Simulation summary

Within r²SCAN, La2Ni5B4 (space group C2/m) is found to have a B_0 of 147 GPa.
Ag1 Ga1 S1 Se1 (space group No. 9) was studied in r²SCAN, where its B_0 equals 61 GPa.
In2 S4 Zn1 (space group No. 186) was studied in r²SCAN+rVV10, where its B_0 equals 52 GPa.
Within r²SCAN, Ta4WMo3 (space group Pmmm) is found to have a B_0 of 244 GPa.
Within r²SCAN, K1 O12 Se2 V3 (space group No. 173) is found to have a B_0 of 32 GPa.
Within r²SCAN+rVV10, In1 La5 Se8 (space group No. 82) is found to have a B_0 of 62 GPa.
Within r²SCAN+U, F5 Fe1 Rb2 (space group No. 62) is found to have a B_0 of 37 GPa.
Within r²SCAN+rVV10, cristobalite-like GeSe₂ (space group No. 122) is found to have a B_0 of 23 GPa.
Within r²SCAN+rVV10, Ba2 Bi1 Ga1 P1 (space group No. 11) is found to have a B_0 of 27 GPa.
Co1 Er1 In5 (space group No. 123) was studied in r²SCAN, where its B_0 equals 79 GPa.
Tb1 Zn2 (space group No. 74) was studied in r²SCAN, where its B_0 equals 72 GPa.
Mg2 Mo1 N4 Zn1 (space group No. 121) was studied in r²SCAN, where its B_0 equals 140 GPa.
Within r²SCAN, Cu1 La1 P2 Rh1 (space group No. 119) is found to have a B_0 of 125 GPa.
Co2 Ni1 Ti1 (space group No. 123) was studied in r²SCAN, where its B_0 equals 192 GPa.
Within r²SCAN+rVV10, Bi2 Ir1 Sr6 (space group No. 189) is found to have a B_0 of 33 GPa.
C1 Mg1 Sn1 Y2 (space group No. 123) was studied in r²SCAN, where its B_0 equals 84 GPa.